Computed values

- ErSrS2 (R-3m, No. 166): r²SCAN electron–phonon coupling constant times mean square phonon energy in r2SCAN 135 meV², r2SCAN logarithmically averaged phonon energy ħω_log 16.3 meV
- Sc5TiN6 (C2/m): r²SCAN electron–phonon coupling constant times mean square phonon energy in r2SCAN 667 meV², r2SCAN logarithmically averaged phonon energy ħω_log 45.4 meV